Calculated properties

We ran revTPSS on ordered YAgSe1.5S0.5 (Cm) (remark: doubtful: it includes the strain energy of another functional's geometry) and found that its formation energy referenced to the C2/m phases of YAgS2 and YAgSe2 is 4.103 meV/atom.